Simulation summary

ordered CdS<sub>0.75</sub>Se<sub>0.25</sub> (space group Cm) | GGA-PBEsol | volume 25.5 Å³/atom